Calculated properties

At the r2SCAN level, CsBI4 (space group Pnma) shows a density of 4.11 g/cm³, an energy above competing phases of 36 meV/atom and a cohesive energy of 2.67 eV/atom.

At the r2SCAN level, monoclinic Ag2HfGeO5 (space group C2/m, no. 12) shows a calculated band gap of 1.19 eV.

At the r2SCAN level, a (110)-oriented surface of monoclinic ZrMoO5 (space group C2/c, no. 15) shows a surface energy of 0.51 J/m2.

According to r2SCAN, orthorhombic CaZn2CoTe4 (space group Pmn2_1, no. 31) has a largest atomic moment of 2.35 μB, a magnetisation of 0.00 T and a lead of parallel spins over the best other order of -10 meV per magnetic atom.

At the r²SCAN+rVV10 level, triclinic BiSbF (space group P-1, no. 2) shows a volume of 24.5 Å³/atom.

According to r2SCAN, Y2Si (space group P-62m) has a net magnetic moment of 0.66 μB/atom.

At the r2SCAN level, cubic Mn2Ni2SbAs (space group F-43m, no. 216) shows a bulk modulus of 117 GPa.

At the r²SCAN+U level, orthorhombic Ni3NbO6 (space group Pna2_1, no. 33) shows a formation energy of -1.77 eV/atom.

According to r2SCAN, a (11-26)-oriented surface of rhombohedral Sr3As2 (space group R-3c, no. 167) has a surface energy of 0.65 J/m2.

According to r2SCAN, NiMo2N3 (space group P63/mmc) has a shear modulus of 135 GPa and a Young's modulus of 351 GPa.

According to r²SCAN+rVV10, trigonal AgBi3 (space group P-3m1, no. 164) has a density of 9.89 g/cm³, an energy above competing phases of 19 meV/atom and a states at Fermi level of 0.17 per eV per atom.

According to r²SCAN+U, monoclinic CsCuCoF6 (space group C2/c, no. 15) has a density of 4.47 g/cm³ and an energy above competing phases of -3 meV/atom.

According to r2SCAN, triclinic Ga2AlB3 (space group P-1, no. 2) (treated as non-magnetic) has a density of 4.42 g/cm³, a cohesive energy of 4.59 eV/atom and a states at Fermi level of 0.174 per eV per atom.

At the r2SCAN level, HfFe (space group Cmcm) shows a shear modulus of 21 GPa and a Young's modulus of 60 GPa.

At the r²SCAN+rVV10 level, rhombohedral MgAl2Se4 (space group R-3m, no. 166) (remark: the crystal is unstable) shows an energy to give off solid Se of 1.65 eV per Se atom.

According to r2SCAN, tetragonal CaV4CoInSi (space group P4/mbm, no. 127) (remark: the magnetic order is undecided) has a net magnetic moment of 0.23 μB/atom.

According to r²SCAN+rVV10, cubic FePdSb6 (space group Pn-3, no. 201) has a calculated band gap of 0.00 eV.

At the r2SCAN level, Fe13Ni3 (space group Amm2) shows a volume of 11.6 Å³/atom.

At the r2SCAN level, Ge2C (space group P-1) shows a largest atomic moment of 0.22 μB, a magnetisation of 0.00 T, a size of the spin polarisation at Fermi level of 0.00 % and a lead of parallel spins over the best other order of -5 meV per magnetic atom.

At the r2SCAN level, monoclinic Fe5Co2Al7 (space group C2/m, no. 12) shows a net magnetic moment of 0.63 μB/atom.

At the r²SCAN+U level, hexagonal Cu3FeSc2Rh2O9 (space group P-6m2, no. 187) shows a formation energy of -1.84 eV/atom.

According to r²SCAN+rVV10, monoclinic Rh2OS2 (space group C2/c, no. 15) has a net magnetic moment of 0.00 μB/atom.

At the r²SCAN+U level, triclinic Na4MnO4 (space group P-1, no. 2) (remark: the magnetic order is undecided) shows a net magnetic moment of 0.33 μB/atom.

According to r2SCAN, cubic FeAl12 (space group Im-3, no. 204) has a net magnetic moment of 0.00 μB/atom.